At the revPBE level, Hf3ZrO8 [P-1] (remark: doubtful: it includes the strain energy of another functional's geometry) shows an energy relative to the Pmm2 order of -0.081 meV/atom. According to r2SCAN, MnTiO2Br2 [Pmm2] (remark: doubtful: the gap is so narrow that the bands may be inverted) has a hole mass (harmonic mean over directions) of 1.047 m_e. At the PBE level, TaNbP2 [Imm2] (ε_biax = -3% in the (010) plane) shows a volume of 15 Å³ per atom. At the LDA level, a sheet of Hf2V2S3Se5 shows a density of states within about 0.2 eV of the Fermi level of 0.438 states/eV per atom, a spin polarisation near the Fermi level of 12.60 % and a largest spin moment on one atom of 0.750 μB. At the r2SCAN level, Hf2SnSiO8 [I-4m2] (ε_biax = +1.5% in the (100) plane) (remark: without LO-TO splitting) shows a top optical phonon of 929 cm⁻¹. According to PBEsol, InLiO [P4/mmm] has a density of states within about 0.2 eV of the Fermi level of 0.152 states/eV per atom. According to MACE-MPA-0 (machine-learned potential), Si2CO6 [C2] (at 2.5 gigapascals) has a volume of 10 Å³ per atom. According to PBE, Nb2Cr2CN [P4mm] (under uniaxial strain of -3% in the [100] direction) has a volume of 11 Å³ per atom.